Calculated properties

[optB88-vdW on rev-vdW-DF2 geometries] adsorbate-free MgO(100), ordered monolayer of the phosphonic acid C12H27O3P (R-PO(OH)2 → RPO3H* + H*, R = dodecyl, H* on a surface anion) (remark: not checked against measurements; a small difference, which magnifies errors; at one density or more, protons moved, so the layer isn't quite the equation's product; at one density or more, the molecules pull a cation off the surface, and may etch it): grafting energy per additional molecule between grafting densities of 3.79 and 4.55 nm⁻² (negative = favourable) = -6.3 eV
[r2SCAN on HSE06 geometries] rutile SnO2 (P42/mnm), N on O's site next to N on O's site, charge +2, spin 1, about C1 symmetry (remark: such values missed their lab check; not corrected for spin contamination): D_SS = 17519 MHz, magnitude of the zero-field splitting parameter E (spin-spin contribution only) = 286 MHz
[optB88-vdW//rev-vdW-DF2] acac elimination, SiIOC(CH3)(CHC(CH3)(O))* → acac* + SiI*, on Sc/Si-terminated ScSi(010) (c < a < b axis convention), acac: acetylacetonate (remark: not checked against measurements): reaction energy with each species adsorbed separately = -0.73 eV
[DFT-r2SCAN] monoclinic HfO2 (P21/c), Ca on Hf's site next to interstitial F, charge -3, atom: O with 3 Hf at 1.98 to 2.87 Å, 1 Ca at 2.32 Å, 1 F at 2.37 Å and 1 O at 2.41 Å, 2.3 Å from the defect: ground-state partial charge on oxygen from Bader analysis = -1.27 e, O Bader charge variation ΔQ with respect to the perfect lattice = 0.02 e
[RPBE//rev-vdW-DF2] Hf(MeCp)2 adsorbed on Hf/N-terminated HfN(100) (remark: the same calculation in rev-vdW-DF2 missed its lab check): formation energy relative to Hf(s), CH4(g) and H2(g) = 13.56 eV
[PBE0-D3(BJ)//ωB97X-D3(BJ)] gaseous Mo(CH3O)2Cl2 (remark: the singlet is spin-contaminated, so the true gap may be twice this): spin-state splitting (singlet minus triplet) = 35.1 kJ/mol
[DFT-HSE06] substitutional Ge at the Ga dangling-bond site (three N neighbours) near the interface between Si3N4 and the polar faces of Al0.25Ga0.75N, 0.6 Å into Al0.25Ga0.75N from its metal-face (0001) plane, which forms interface 1 with Si3N4 (remark: one site in one model): integrated spin density in charge state -1 = 1 μB, shortest bond length of the Ge atom, to N, charge state -1 = 2.041 Å, partial charge of the germanium atom from intrinsic atomic orbitals, charge state -1 = 0.62 e, Hirshfeld spin moment of the Si atom carrying the most spin, charge state -1 = 0.42 μB
[DFT-r2SCAN] a-GaZnO (Ga:Zn = 2:1), Ga atom (bonded to 4 O; 3.68 Å from the defect) at interstitial H (charge +1; as a hydroxyl; nearest metals Ga at 2.4 Å, Ga at 2.6 Å, Zn at 2.6 Å, Ga at 2.6 Å and Zn at 3.2 Å) (remark: such values missed their lab check; a learned potential made the glass): gallium-71 quadrupolar coupling C_Q = 12.3 MHz, asymmetry η_Q of the quadrupole coupling tensor = 0.66
[DFT (LDA)] polar o-HfO2 with 6.25% of the cations replaced by Ba and 3.12% of the O sites left vacant as compensation, (111) layer strained biaxially by +2%, random alloy modelled by a single Hf30Ba2O62 SQS, no domain walls, long axis as 1 and polarization direction as 3, fluorite taken as the nonpolar reference (remark: not checked against measurements): elastic stiffness C44 = 80 GPa, elastic stiffness C55 = 53 GPa, elastic stiffness C66 = 73 GPa
[optB86b-vdW on r2SCAN geometries] Ta (P4_2/mnm), interstitial Cr (Cr_i) diffusion (remark: not checked against measurements): formation energy of the highest transition state for Cr migration, referenced to bulk Cr = 3.58 eV
[DFT-HSE06] 4H-SiC, nearest-neighbor B_Si–C_i pair, most favourable atomic arrangement for each defect charge (remark: its two charges lie on unlike sites or axes; not checked against measurements): defect level E(0/-1) − E_v, hydrostatic strain with ΔV/V₀ = -1.5% = 2.658 eV, defect level E(0/-1) − E_v, hydrostatic strain with ΔV/V₀ = +1.5% = 2.691 eV, thermodynamic transition level ε(0/-1) relative to the valence band maximum under -2% biaxial strain in the (001) plane = 2.449 eV, thermodynamic transition level ε(0/-1) relative to the valence band maximum under +2% biaxial strain in the (001) plane = 2.728 eV, defect level E(0/-1) − E_v in the most stable orientation, uniaxially stressed along [100] to -1% strain = 2.572 eV, defect level E(0/-1) − E_v in the most stable orientation, uniaxially stressed along [100] to +1% strain = 2.665 eV
[LAK ΔSCF on r2SCAN geometries] In-Ga-Zn oxide (amorphous, 1:3:6 metal atomic ratio), Zn atom (with a share of the trapped electrons; neighbours O at 1.97, 2.09 and 2.21 Å; nearest metal Ga at 2.55 Å; 1.3 Å from the defect) at an O vacancy with one H 2.5 Å away (charge -1; as H on metal; the missing O was bonded to 1 Ga and 2 Zn; the metals nearest to the vacant site are Zn at 1.3 Å, Ga at 1.7 Å, Ga at 2.8 Å, Zn at 2.9 Å and Zn at 3.4 Å) (remark: not checked against measurements; a learned potential made the glass; metals trap two of the electrons, and in HSE06 such forms are almost never as stable as charge +1; without the cell's charged background, about 0.2 eV higher per unit of positive charge): Zn 2p binding energy relative to the average for zinc in the defect-free film = 0.03 eV
[optB88-vdW//rev-vdW-DF2] Ir(cod)Cp adsorbed on Ir(211) precovered with 5.5 H per nm², 1.82 nm² cell, cod: 1,5-cyclooctadiene (remark: the same calculation in rev-vdW-DF2 missed its lab check on clean surfaces): formation energy (against Ir(cod)Cp(g)) = -2.31 eV, adsorption energy difference from the bare surface (positive if weaker) = 1.65 eV
[RPBE] Co (Fm-3m), vacancy-trapped helium, FM, He coordinated by 12 Co: net Bader charge of helium = -0.11 e, V_Bader(He) = 5.2 Å^3, He site moment, m(He) = 0.01 μB, Δμ_tot relative to the defect-free crystal = -1.7 μB
[LAK ΔSCF on r2SCAN geometries] Mo(110)/a-SiO2/Mo(110) MIM structure with 1.8 added oxygen atoms per nm², O atom (bonded to 2 Si at 1.64 to 1.66 Å with an angle of 123°; 2.8 Å from the defect's centre; 3.2 Å into the amorphous SiO2 from the electrode's outer plane) at N on O's site (1.5 Å outside the electrode's outer plane) in a stack (remark: atoms' shifts narrowly missed their lab check; one small model of the interface; the stack has a lower, rebuilt form; the shift's zero is unsure by a few tenths of an eV): E_B(O 1s) − ⟨E_B⟩(O 1s in defect-free amorphous SiO2, 3–5.5 Å from the metal) = -0.54 eV
[RPBE on r2SCAN geometries] Ti2N (P4_2/mnm), Sc solute, Δμ_i ≤ 0 and vacancy E_f ≥ 0 as the only bounds on the rich limits, no limits from other compounds (remark: the same calculation in r2SCAN missed its lab check): Ti-rich equilibrium activation enthalpy of diffusion via V_Ti, with its most stable site as the zero of energy = 5.62 eV, equilibrium activation energy for diffusion by the Ti vacancy mechanism, relative to its most stable site (N-rich limit) = 3.85 eV